Calculated properties

According to r2SCAN on a learned potential's paths, migration of the Mg vacancy in β-Mg2Si (ion charge: 2, path: the easiest) has a diffusion barrier of 0.53 eV.

According to r²SCAN, La3Cu4P4O2 in I4/mmm has a nearest-neighbour P–P distance of 2.25 Å, a shortest Cu–P bond length of 2.34 Å, a shortest La–O bond length of 2.37 Å and a shortest La–P bond length of 3.07 Å.

At the r2SCAN+rVV10 with HSE06 band edges level, Fe at the Zn position in Zn3BeTe4 in I-42m, tetragonal (lattice site 2a (0 0 0), growth environment most favourable for its incorporation) shows a defect formation energy with E_F halfway between the VBM and CBM of 0.41 eV.

At the r2SCAN+rVV10 with HSE06 band edges level, a H interstitial defect in ordered W0.5Mo0.5SeS in P-6m2, hexagonal shows a (0/1+) defect level above the top of the valence band of 1.21 eV and a donor ionization energy (0/1+) of 0.05 eV.

According to r2SCAN+rVV10 with HSE06 band edges, a missing O atom in WO2Cl2 in Pmc21, orthorhombic (2a position, fractional coordinates 0, 0.01, 0.23, equilibrated with the crystal's decomposition phases) (remark: further charges may be stable) has a defect formation energy at the valence band maximum (q = +2) of -3.42 eV.

According to r²SCAN, the (100) facet of TlAgSe in Pnma, orthorhombic (terminated by a half-occupied layer of Tl over AgSe, AgSe and 2 Tl) has an isotropic part of the surface stress tensor (positive for tension) of 0.6 N/m.

According to r2SCAN+rVV10, PtVTe4 in P2/m, monoclinic has a theoretical band gap energy E_g of the free-standing monolayer of 0.00 eV.

According to HSE06, the O self-interstitial in beta-V2O5 has a (0/1+) defect level above the top of the valence band of 2.18 eV and a donor ionization energy (0/1+) of 0.71 eV.

At the r2SCAN+rVV10 level, the (20-1) surface of Au3Sn2Sb2 in C2/m (ending in Sn over AuSb) shows an outward displacement of the outermost Sn atoms relative to the slab centre of -0.01 Å.

According to r2SCAN+rVV10 with HSE06 band edges, Er on Cd's site in Cu2CdSnTe2S2 in Fmm2 (in the growth that favours it most) has a defect formation energy with E_F halfway between the VBM and CBM of 1.39 eV.

At the r2SCAN with HSE06 band edges level, Ni on Zr's site in MgZrN2 in I41/amd (remark: further charges may be stable) shows a number of unpaired electrons in the 0 charge state of 0.00, a number of unpaired electrons in the -1 charge state of 1 and a number of unpaired electrons in the -2 charge state of 2.

At the HSE06 level, Al at the Hf position in 1T-HfS2 (remark: further charges may be stable) shows a (1-/1+) defect level above the top of the valence band of 0.25 eV and a (1-/1+) defect level below the bottom of the conduction band of 1.62 eV.